First-principles data

[LAK on r2SCAN geometries] low-density non-crystalline InGaZnO4 (mass density 4.75 g/cm³), In atom (with a share of the trapped electrons; neighbours O at 2.12, 2.18 and 2.18 Å; nearest metal Zn at 2.49 Å; 4.74 Å from the defect) at interstitial H (charge -1; as a hydroxyl; nearest metals Zn at 2.4 Å, In at 2.7 Å, In at 2.8 Å, Zn at 2.9 Å and In at 2.9 Å) (remark: such values missed their lab check, which had only other elements; a learned potential made the glass; metals trap two of the electrons, and in HSE06 such forms are almost never as stable as charge +1; includes a lasting rearrangement of the glass): ¹¹⁵In quadrupole coupling C_Q (eQV_zz/h) = -425 MHz, η (EFG) = 0.33
[HSE06 on r2SCAN geometries] amorphous phase of In-Ga-Zn-O with 2:1:1 cation stoichiometry, In atom (bonded to 4 O at 2.04 to 2.11 Å), defect-free, melt-quenched sample 6 (remark: such values missed their lab check, which had only other elements; a learned potential made the glass): ¹¹⁵In quadrupole coupling C_Q (eQV_zz/h) = 113 MHz
[LAK on r2SCAN geometries] a-In-Zn-O (cation ratio In:Zn = 1:1), In atom (bonded to 5 O; to 6 O without the defect; 2.44 Å from the defect) at an O vacancy holding one H (charge +1; as H on metal; the missing O was bonded to 1 In and 3 Zn; nearest metals Zn at 1.9 Å, Zn at 2.0 Å, Zn at 2.2 Å, In at 2.4 Å and Zn at 3.0 Å) (remark: such values missed their lab check, which had only other elements; a learned potential made the glass): ¹¹⁵In quadrupole coupling C_Q (eQV_zz/h) = 189 MHz
[r2SCAN with semicore states] a-In-Zn-O (cation ratio In:Zn = 5:1), In atom (bonded to 6 O at 2.05 to 2.38 Å), defect-free, melt-quenched sample 1 (remark: such values missed their lab check, which had only other elements; a learned potential made the glass): ¹¹⁵In quadrupole coupling C_Q (eQV_zz/h) = -287 MHz
[LAK on r2SCAN geometries] amorphous phase of In-Ga-Zn-O with 10:1:1 cation stoichiometry, In atom (bonded to 5 O; to 6 O without the defect; 2.84 Å from the defect) at an O vacancy holding one H (charge +1; as H on metal; the missing O was bonded to 3 In and 1 Zn; nearest metals In at 2.1 Å, In at 2.2 Å, Zn at 2.4 Å, In at 2.8 Å and In at 3.4 Å) (remark: such values missed their lab check, which had only other elements; a learned potential made the glass): ¹¹⁵In quadrupole coupling C_Q (eQV_zz/h) = -317 MHz
[LAK on r2SCAN geometries] amorphous In2O3, In atom (bonded to 4 O and 1 H; to 5 O without the defect; 1.60 Å from the defect) at an O vacancy holding one H (charge +1; as H on metal; the missing O was bonded to 3 In; nearest metals In at 1.6 Å, In at 2.2 Å, In at 2.4 Å, In at 3.1 Å and In at 3.8 Å) (remark: such values missed their lab check, which had only other elements; a learned potential made the glass; includes a lasting rearrangement of the glass): ¹¹⁵In quadrupole coupling C_Q (eQV_zz/h) = 215 MHz